Computed values

formula; case; functional; remark; result
O interstitial near the amorphous HfO2/monolayer MoS2 interface; 0.1 Å into the monolayer MoS2 from interface 2, bonded to 3 Hf at charge +2, bonded to 3 Hf at charge -2; HISS; "one site in one model; includes a wider rearrangement of the stack; the defect moves or rebonds away from this site; its depth differs with its charge; the same calculation in HSE06 missed its lab check"; transition level above valence band of monolayer MoS2 (0/-2) 2.09 eV
single In atom adsorbed on bare Ge(100) in the p(2×2) asymmetric-dimer reconstruction; -; HSE06+D3(BJ)//r2SCAN+rVV10; "the same calculation in r2SCAN+rVV10 missed its lab check on metal adatoms; may depend on the cell and k-mesh"; adsorption energy from the free atom (negative if bound) -2.410 eV
In-Ga-Zn oxide (amorphous, 3:2:1 metal atomic ratio); Ga atom (bonded to 4 O at 1.82 to 1.89 Å) (the higher in coupling of 2 such), defect-free quenched configuration #5; LAK on r2SCAN geometries; "such values missed their lab check; a learned potential made the glass; the sign means little, as η is near 1"; quadrupole coupling C_Q of ⁷¹Ga -10.7 MHz
homogeneous gas-phase silylation step Ga(CH3)3 + Si2Cl6 → Ga(SiCl3)(CH3)2 + SiCl3CH3; -; transition-state theory with Eckart tunneling on ωB97M-V//ωB97X-D3(BJ); not checked against measurements; "log10 of the reaction probability per collision (100 °C, high-pressure limit) -21.8; log10 of the reaction probability per collision (200 °C, high-pressure limit) -18.5; log10 of the reaction probability per collision (300 °C, high-pressure limit) -16.3; log10 of the reaction probability per collision (400 °C, high-pressure limit) -14.8"
outward diffusion of H at the Ru(10-10) surface; the most weakly bound atom of an adsorbed layer of 14.4 H atoms/nm² (10 per cell), with the others left on the surface, from its most stable site 2.15 to 4.3 Å deep to that up to 2.15 Å deep, no tunneling; BEEF-vdW + harmonic transition-state theory on rescaled rev-vdW-DF2 geometries and vibrations; not checked against measurements; "log10 of the rate constant in s⁻¹ (200 °C) 4.4; log10 of the rate constant in s⁻¹ (300 °C) 5.9; log10 of the rate constant in s⁻¹ (400 °C) 7.0"
amorphous In-Ga-Zn oxide (In:Ga:Zn = 1:3:6); "O atom (bonded to 1 In, 1 Ga and 2 Zn; 2.79 Å from the defect) at interstitial H (charge -1; as H on metal; nearest metals In at 1.8 Å, Zn at 1.9 Å, Zn at 2.5 Å, Zn at 3.0 Å and Zn at 3.0 Å)"; HSE06 on r2SCAN geometries; "such values missed their lab check; a learned potential made the glass; usually not the lowest form at this charge"; quadrupole coupling C_Q of ¹⁷O 3.46 MHz
aqueous cleavage of the Sn-O bond of Sn(CH3)(OH)2-OSn(OH)2CH3 (a cluster model of a tin-oxo resist) by two HF; 1 M pre-complexed etchant, +3 explicit H2O, new metal-ligand bond forms first; r2SCAN-D4/SMD//B3LYP-D4; "this method missed its lab check; the metal has fewer neighbors than in many solids, so may react far more easily than its film; the metal may hold too few waters; ωB97M-V's barriers on metals are below measured ones; forms with a further bridge, which can be much lower, were left out"; log10 of the Eyring rate per bond in s⁻¹ (25 °C, 1 mol/L of preassociated etchant) 6.3
amorphous In-Ga-O with In:Ga = 3:1; In atom (bonded to 7 O at 2.11 to 2.64 Å), defect-free quenched configuration #7; r2SCAN with semicore states; "such values missed their lab check, which had only other elements; a learned potential made the glass"; quadrupole coupling C_Q of ¹¹⁵In 287 MHz